Task: estimate the DFT (r2SCAN) result for triclinic RbBa₂Sr₂BiCu₂O₈ (No. 2).
Answer: shear modulus 33 GPa and Young's modulus of elasticity 82 GPa